Computed values

HfZrO4 [Pc], Sc on Hf's site next to Y on Zr's site, an ordered alloy, in its lowest form at each charge
functional: HSE06
remark: the pair may not be bound; not checked against measurements
ΔE$_f$ (q = -2, E$_F$ = E$_{VBM}$) at a hydrostatic volume change ΔV/V$_0$ = -1.5%: 165 meV
ΔE$_f$ (q = -2, E$_F$ = E$_{VBM}$) at a hydrostatic volume change ΔV/V$_0$ = +1.5%: -154 meV
E$_{form}$(ε$_{biax}$ = -2%) − E$_{form}$(ε$_{biax}$ = 0), (001) plane, q = -2, E$_F$ = E$_V$: 237 meV
E$_{form}$(ε$_{biax}$ = +2%) − E$_{form}$(ε$_{biax}$ = 0), (001) plane, q = -2, E$_F$ = E$_V$: -228 meV
formation energy change ΔE$_{form}$ at the VBM for defect charge -2 (uniaxial stress ∥ [100], -1% strain): -15 meV
formation energy change ΔE$_{form}$ at the VBM for defect charge -2 (uniaxial stress ∥ [100], +1% strain): 13 meV

4H-silicon carbide, P$_{\mathrm{Si}}$-V$_{\mathrm{Si}}$ pair, most stable geometry for each charge state
functional: HSE06
remark: the spin is unsure; not checked against measurements
ΔE$_f$ (q = 0) at a hydrostatic volume change ΔV/V$_0$ = -1.5%: -13 meV
ΔE$_f$ (q = 0) at a hydrostatic volume change ΔV/V$_0$ = +1.5%: -1 meV
change in defect formation energy at -2% biaxial strain in the (001) plane for charge state 0: -111 meV
change in defect formation energy at +2% biaxial strain in the (001) plane for charge state 0: -43 meV
change in defect formation energy at -1% strain under uniaxial stress along [100] for charge state 0, most favorable orientation: -17 meV
change in defect formation energy at +1% strain under uniaxial stress along [100] for charge state 0, most favorable orientation: -7 meV

monoclinic ZrO2 [P21/c], C on O's site next to Mg on Zr's site, in its lowest form at each charge
functional: HSE06
remark: not checked against measurements
ΔE$_f$ (q = +2, E$_F$ = E$_{VBM}$) at a hydrostatic volume change ΔV/V$_0$ = -1.5%: 11 meV
ΔE$_f$ (q = +2, E$_F$ = E$_{VBM}$) at a hydrostatic volume change ΔV/V$_0$ = +1.5%: -48 meV
E$_{form}$(ε$_{biax}$ = -2%) − E$_{form}$(ε$_{biax}$ = 0), (001) plane, q = +2, E$_F$ = E$_V$: -97 meV
E$_{form}$(ε$_{biax}$ = +2%) − E$_{form}$(ε$_{biax}$ = 0), (001) plane, q = +2, E$_F$ = E$_V$: -125 meV
formation energy change ΔE$_{form}$ at the VBM for defect charge +2 (uniaxial stress ∥ [100], -1% strain): -6 meV
formation energy change ΔE$_{form}$ at the VBM for defect charge +2 (uniaxial stress ∥ [100], +1% strain): -3 meV

cubic diamond (carbon), S$_{\mathrm{C}}$-V$_{\mathrm{C}}$ pair, most stable geometry for each charge state
functional: HSE06
ΔE$_f$ (q = -2, E$_F$ = E$_{VBM}$) at a hydrostatic volume change ΔV/V$_0$ = -1.5%: 189 meV
ΔE$_f$ (q = -2, E$_F$ = E$_{VBM}$) at a hydrostatic volume change ΔV/V$_0$ = +1.5%: -194 meV
change in defect formation energy at -2% biaxial strain in the (001) plane, most favorable orientation, charge state -2, Fermi level at the VBM: 114 meV
change in defect formation energy at +2% biaxial strain in the (001) plane, most favorable orientation, charge state -2, Fermi level at the VBM: -1003 meV
formation energy at -1% strain under [110] uniaxial stress relative to the unstrained crystal, charge state -2, energetically most favourable orientation, Fermi level at the valence band maximum: -82 meV
formation energy at +1% strain under [110] uniaxial stress relative to the unstrained crystal, charge state -2, energetically most favourable orientation, Fermi level at the valence band maximum: -332 meV

β-gallium oxide [C2/m], gallium-site vanadium, most stable geometry for each charge state
functional: HSE06
remark: the supercell may bias an open shell's anisotropy; not checked against measurements
ΔE$_f$ (q = 0) at a hydrostatic volume change ΔV/V$_0$ = -1.5%: 26 meV
ΔE$_f$ (q = 0) at a hydrostatic volume change ΔV/V$_0$ = +1.5%: -26 meV
change in defect formation energy at -2% biaxial strain in the (001) plane for charge state 0: 47 meV
change in defect formation energy at +2% biaxial strain in the (001) plane for charge state 0: -53 meV
formation energy change ΔE$_{form}$ of the defect in charge state 0 (uniaxial stress ∥ [100], -1% strain): 3 meV
formation energy change ΔE$_{form}$ of the defect in charge state 0 (uniaxial stress ∥ [100], +1% strain): -2 meV

zinc-blende boron nitride, Si$_{\mathrm{B}}$-V$_{\mathrm{N}}$ pair, most stable geometry for each charge state
functional: HSE06
remark: not checked against measurements
ΔE$_f$ (q = 0) at a hydrostatic volume change ΔV/V$_0$ = -1.5%: 117 meV
ΔE$_f$ (q = 0) at a hydrostatic volume change ΔV/V$_0$ = +1.5%: -120 meV
formation energy relative to the unstrained crystal at -2% biaxial strain in the (001) plane, most stable orientation, defect charge 0: 220 meV
formation energy relative to the unstrained crystal at +2% biaxial strain in the (001) plane, most stable orientation, defect charge 0: -270 meV
change in defect formation energy at -1% strain under uniaxial stress along [110] for charge state 0, most favorable orientation: -46 meV
change in defect formation energy at +1% strain under uniaxial stress along [110] for charge state 0, most favorable orientation: -169 meV

zircon-type hafnium silicate, Al$_{\mathrm{Si}}$-B$_{\mathrm{Si}}$ pair, most stable geometry for each charge state
functional: HSE06
remark: not checked against measurements
ΔE$_f$ (q = 0) at a hydrostatic volume change ΔV/V$_0$ = -1.5%: 70 meV
ΔE$_f$ (q = 0) at a hydrostatic volume change ΔV/V$_0$ = +1.5%: -84 meV
change in defect formation energy at -2% biaxial strain in the (001) plane for charge state 0: -33 meV
change in defect formation energy at +2% biaxial strain in the (001) plane for charge state 0: -74 meV
change in defect formation energy at -1% strain under uniaxial stress along [100] for charge state 0, most favorable orientation: -61 meV
change in defect formation energy at +1% strain under uniaxial stress along [100] for charge state 0, most favorable orientation: -82 meV

zinc-blende GaAs [F-43m], Ni on Ga's site, in its lowest form at each charge
functional: HSE06
ΔE$_f$ (q = -1, E$_F$ = E$_{VBM}$) at a hydrostatic volume change ΔV/V$_0$ = -1.5%: -27 meV
ΔE$_f$ (q = -1, E$_F$ = E$_{VBM}$) at a hydrostatic volume change ΔV/V$_0$ = +1.5%: 24 meV
change in defect formation energy at -2% biaxial strain in the (001) plane, most favorable orientation, charge state -1, Fermi level at the VBM: -165 meV
change in defect formation energy at +2% biaxial strain in the (001) plane, most favorable orientation, charge state -1, Fermi level at the VBM: -148 meV
formation energy at -1% strain under [110] uniaxial stress relative to the unstrained crystal, charge state -1, energetically most favourable orientation, Fermi level at the valence band maximum: -85 meV
formation energy at +1% strain under [110] uniaxial stress relative to the unstrained crystal, charge state -1, energetically most favourable orientation, Fermi level at the valence band maximum: -58 meV

diamond cubic silicon [Fd$\bar{3}$m], Bi$_{\mathrm{Si}}$-Si$_{\mathrm{i}}$ pair, most stable geometry for each charge state
functional: HSE06
ΔE$_f$ (q = 0) at a hydrostatic volume change ΔV/V$_0$ = -1.5%: 242 meV
ΔE$_f$ (q = 0) at a hydrostatic volume change ΔV/V$_0$ = +1.5%: -239 meV
formation energy relative to the unstrained crystal at -2% biaxial strain in the (001) plane, most stable orientation, defect charge 0: -56 meV
formation energy relative to the unstrained crystal at +2% biaxial strain in the (001) plane, most stable orientation, defect charge 0: -644 meV
change in defect formation energy at -1% strain under uniaxial stress along [110] for charge state 0, most favorable orientation: -14 meV
change in defect formation energy at +1% strain under uniaxial stress along [110] for charge state 0, most favorable orientation: -196 meV

hafnium oxide (HfO$_2$) [Pca2$_1$], La$_{\mathrm{Hf}}$-N$_{\mathrm{O}}$ pair, most stable geometry for each charge state
functional: HSE06
remark: the supercell may bias an open shell's anisotropy; not checked against measurements
ΔE$_f$ (q = +1, E$_F$ = E$_{VBM}$) at a hydrostatic volume change ΔV/V$_0$ = -1.5%: 328 meV
ΔE$_f$ (q = +1, E$_F$ = E$_{VBM}$) at a hydrostatic volume change ΔV/V$_0$ = +1.5%: -327 meV
E$_{form}$(ε$_{biax}$ = +2%) − E$_{form}$(ε$_{biax}$ = 0), (001) plane, q = +1, E$_F$ = E$_V$: -491 meV
formation energy change ΔE$_{form}$ at the VBM for defect charge +1 (uniaxial stress ∥ [100], -1% strain): 117 meV
formation energy change ΔE$_{form}$ at the VBM for defect charge +1 (uniaxial stress ∥ [100], +1% strain): -116 meV

α-alumina [R$\bar{3}$c], Ca$_{\mathrm{Al}}$-V$_{\mathrm{O}}$ pair, most stable geometry for each charge state
functional: HSE06
remark: not checked against measurements
ΔE$_f$ (q = +1, E$_F$ = E$_{VBM}$) at a hydrostatic volume change ΔV/V$_0$ = -1.5%: 228 meV
ΔE$_f$ (q = +1, E$_F$ = E$_{VBM}$) at a hydrostatic volume change ΔV/V$_0$ = +1.5%: -234 meV
E$_{form}$(ε$_{biax}$ = -2%) − E$_{form}$(ε$_{biax}$ = 0), (001) plane, q = +1, E$_F$ = E$_V$: 607 meV
E$_{form}$(ε$_{biax}$ = +2%) − E$_{form}$(ε$_{biax}$ = 0), (001) plane, q = +1, E$_F$ = E$_V$: -482 meV
formation energy at -1% strain under [100] uniaxial stress relative to the unstrained crystal, charge state +1, energetically most favourable orientation, Fermi level at the valence band maximum: 52 meV
formation energy at +1% strain under [100] uniaxial stress relative to the unstrained crystal, charge state +1, energetically most favourable orientation, Fermi level at the valence band maximum: -121 meV

zinc-blende InP [F-43m], Mg on In's site next to P on In's site, in its lowest form at each charge
functional: HSE06
ΔE$_f$ (q = +1, E$_F$ = E$_{VBM}$) at a hydrostatic volume change ΔV/V$_0$ = -1.5%: -121 meV
ΔE$_f$ (q = +1, E$_F$ = E$_{VBM}$) at a hydrostatic volume change ΔV/V$_0$ = +1.5%: 112 meV
change in defect formation energy at -2% biaxial strain in the (001) plane, most favorable orientation, charge state +1, Fermi level at the VBM: -98 meV
change in defect formation energy at +2% biaxial strain in the (001) plane, most favorable orientation, charge state +1, Fermi level at the VBM: 233 meV
formation energy at -1% strain under [110] uniaxial stress relative to the unstrained crystal, charge state +1, energetically most favourable orientation, Fermi level at the valence band maximum: 11 meV
formation energy at +1% strain under [110] uniaxial stress relative to the unstrained crystal, charge state +1, energetically most favourable orientation, Fermi level at the valence band maximum: 56 meV

cuprous oxide (Cu$_2$O) [Pn$\bar{3}$m], Cl$_{\mathrm{O}}$-Cl$_{\mathrm{O}}$ pair, most stable geometry for each charge state
functional: HSE06
remark: not checked against measurements
ΔE$_f$ (q = 0) at a hydrostatic volume change ΔV/V$_0$ = -1.5%: -38 meV
ΔE$_f$ (q = 0) at a hydrostatic volume change ΔV/V$_0$ = +1.5%: 9 meV
formation energy relative to the unstrained crystal at -2% biaxial strain in the (001) plane, most stable orientation, defect charge 0: -35 meV
formation energy relative to the unstrained crystal at +2% biaxial strain in the (001) plane, most stable orientation, defect charge 0: -22 meV
change in defect formation energy at -1% strain under uniaxial stress along [110] for charge state 0, most favorable orientation: -54 meV
change in defect formation energy at +1% strain under uniaxial stress along [110] for charge state 0, most favorable orientation: -37 meV

diamond-cubic Ge [Fd-3m], Si on Ge's site next to interstitial F, in its lowest form at each charge
functional: HSE06
ΔE$_f$ (q = -1, E$_F$ = E$_{VBM}$) at a hydrostatic volume change ΔV/V$_0$ = -1.5%: 27 meV
ΔE$_f$ (q = -1, E$_F$ = E$_{VBM}$) at a hydrostatic volume change ΔV/V$_0$ = +1.5%: -27 meV
change in defect formation energy at -2% biaxial strain in the (001) plane, most favorable orientation, charge state -1, Fermi level at the VBM: -51 meV
change in defect formation energy at +2% biaxial strain in the (001) plane, most favorable orientation, charge state -1, Fermi level at the VBM: -223 meV
formation energy at -1% strain under [110] uniaxial stress relative to the unstrained crystal, charge state -1, energetically most favourable orientation, Fermi level at the valence band maximum: -67 meV
formation energy at +1% strain under [110] uniaxial stress relative to the unstrained crystal, charge state -1, energetically most favourable orientation, Fermi level at the valence band maximum: -66 meV

bixbyite indium oxide [Ia$\bar{3}$], Zn$_{\mathrm{In}}$-H$_{\mathrm{i}}$ pair, most stable geometry for each charge state
functional: HSE06
remark: the supercell may bias an open shell's anisotropy; not checked against measurements
ΔE$_f$ (q = +1, E$_F$ = E$_{VBM}$) at a hydrostatic volume change ΔV/V$_0$ = -1.5%: 7 meV
ΔE$_f$ (q = +1, E$_F$ = E$_{VBM}$) at a hydrostatic volume change ΔV/V$_0$ = +1.5%: -13 meV
change in defect formation energy at -2% biaxial strain in the (001) plane, most favorable orientation, charge state +1, Fermi level at the VBM: -112 meV
change in defect formation energy at +2% biaxial strain in the (001) plane, most favorable orientation, charge state +1, Fermi level at the VBM: -60 meV
formation energy at -1% strain under [110] uniaxial stress relative to the unstrained crystal, charge state +1, energetically most favourable orientation, Fermi level at the valence band maximum: -31 meV
formation energy at +1% strain under [110] uniaxial stress relative to the unstrained crystal, charge state +1, energetically most favourable orientation, Fermi level at the valence band maximum: -17 meV

zinc-blende aluminum arsenide [F$\bar{4}$3m], Ni$_{\mathrm{Al}}$ defect, most stable geometry for each charge state
functional: HSE06
remark: not checked against measurements
ΔE$_f$ (q = -1, E$_F$ = E$_{VBM}$) at a hydrostatic volume change ΔV/V$_0$ = -1.5%: -15 meV
ΔE$_f$ (q = -1, E$_F$ = E$_{VBM}$) at a hydrostatic volume change ΔV/V$_0$ = +1.5%: 11 meV
change in defect formation energy at -2% biaxial strain in the (001) plane, most favorable orientation, charge state -1, Fermi level at the VBM: -123 meV
change in defect formation energy at +2% biaxial strain in the (001) plane, most favorable orientation, charge state -1, Fermi level at the VBM: -150 meV
formation energy at -1% strain under [110] uniaxial stress relative to the unstrained crystal, charge state -1, energetically most favourable orientation, Fermi level at the valence band maximum: -80 meV
formation energy at +1% strain under [110] uniaxial stress relative to the unstrained crystal, charge state -1, energetically most favourable orientation, Fermi level at the valence band maximum: -54 meV

zinc-blende Si$_{0.5}$Ge$_{0.5}$ [F$\bar{4}$3m], Tc$_{\mathrm{Si}}$ defect, ordered phase of the alloy, minimum-energy defect configuration at each q
functional: HSE06
remark: not checked against measurements
ΔE$_f$ (q = +1, E$_F$ = E$_{VBM}$) at a hydrostatic volume change ΔV/V$_0$ = -1.5%: 37 meV
ΔE$_f$ (q = +1, E$_F$ = E$_{VBM}$) at a hydrostatic volume change ΔV/V$_0$ = +1.5%: -36 meV
formation energy at +1% strain under [110] uniaxial stress relative to the unstrained crystal, charge state +1, energetically most favourable orientation, Fermi level at the valence band maximum: 23 meV

2H-aluminum nitride, Mg$_{\mathrm{Al}}$-Zn$_{\mathrm{Al}}$ pair, most stable geometry for each charge state
functional: HSE06
remark: not checked against measurements
ΔE$_f$ (q = -1, E$_F$ = E$_{VBM}$) at a hydrostatic volume change ΔV/V$_0$ = -1.5%: 174 meV
ΔE$_f$ (q = -1, E$_F$ = E$_{VBM}$) at a hydrostatic volume change ΔV/V$_0$ = +1.5%: -175 meV
E$_{form}$(ε$_{biax}$ = -2%) − E$_{form}$(ε$_{biax}$ = 0), (001) plane, q = -1, E$_F$ = E$_V$: 633 meV
E$_{form}$(ε$_{biax}$ = +2%) − E$_{form}$(ε$_{biax}$ = 0), (001) plane, q = -1, E$_F$ = E$_V$: -682 meV
formation energy at -1% strain under [100] uniaxial stress relative to the unstrained crystal, charge state -1, energetically most favourable orientation, Fermi level at the valence band maximum: 117 meV
formation energy at +1% strain under [100] uniaxial stress relative to the unstrained crystal, charge state -1, energetically most favourable orientation, Fermi level at the valence band maximum: -127 meV

zircon (ZrSiO$_4$), Y$_{\mathrm{Zr}}$-Y$_{\mathrm{Zr}}$ pair, most stable geometry for each charge state
functional: HSE06
remark: the spin is unsure; the supercell may bias an open shell's anisotropy; not checked against measurements
ΔE$_f$ (q = 0) at a hydrostatic volume change ΔV/V$_0$ = -1.5%: 378 meV
ΔE$_f$ (q = 0) at a hydrostatic volume change ΔV/V$_0$ = +1.5%: -375 meV
change in defect formation energy at -2% biaxial strain in the (001) plane for charge state 0: 725 meV
change in defect formation energy at +2% biaxial strain in the (001) plane for charge state 0: -639 meV
change in defect formation energy at -1% strain under uniaxial stress along [100] for charge state 0, most favorable orientation: 118 meV
change in defect formation energy at +1% strain under uniaxial stress along [100] for charge state 0, most favorable orientation: -211 meV

hexagonal gallium nitride, Be$_{\mathrm{Ga}}$-P$_{\mathrm{N}}$ pair, most stable geometry for each charge state
functional: HSE06
remark: not checked against measurements
ΔE$_f$ (q = 0) at a hydrostatic volume change ΔV/V$_0$ = -1.5%: 111 meV
ΔE$_f$ (q = 0) at a hydrostatic volume change ΔV/V$_0$ = +1.5%: -112 meV
change in defect formation energy at -2% biaxial strain in the (001) plane for charge state 0: 158 meV
change in defect formation energy at +2% biaxial strain in the (001) plane for charge state 0: -208 meV
change in defect formation energy at -1% strain under uniaxial stress along [100] for charge state 0, most favorable orientation: 18 meV
change in defect formation energy at +1% strain under uniaxial stress along [100] for charge state 0, most favorable orientation: -43 meV

zinc-blende ZnS [F$\bar{4}$3m], V$_{\mathrm{S}}$-V$_{\mathrm{Zn}}$ pair, most stable geometry for each charge state
functional: HSE06
remark: not checked against measurements
ΔE$_f$ (q = -2, E$_F$ = E$_{VBM}$) at a hydrostatic volume change ΔV/V$_0$ = -1.5%: -219 meV
ΔE$_f$ (q = -2, E$_F$ = E$_{VBM}$) at a hydrostatic volume change ΔV/V$_0$ = +1.5%: 186 meV
change in defect formation energy at -2% biaxial strain in the (001) plane, most favorable orientation, charge state -2, Fermi level at the VBM: -376 meV
change in defect formation energy at +2% biaxial strain in the (001) plane, most favorable orientation, charge state -2, Fermi level at the VBM: -6 meV
formation energy at -1% strain under [110] uniaxial stress relative to the unstrained crystal, charge state -2, energetically most favourable orientation, Fermi level at the valence band maximum: -167 meV
formation energy at +1% strain under [110] uniaxial stress relative to the unstrained crystal, charge state -2, energetically most favourable orientation, Fermi level at the valence band maximum: -20 meV